crystal	symmetry	case	functional	pair binding energy (energy released on pairing) for E_F at the CBM [eV]
quartz (silicon dioxide)	P3_221	N-F pair (N_O–F_O)	hybrid DFT (HSE06)	-0.65